Computed values

formula & space group & method & density of states at the Fermi energy [per eV per atom] \\
\hline
orthorhombic Mn$_2$O$_7$RbTi$_2$ & #44 & r2SCAN+U & 0.088 \\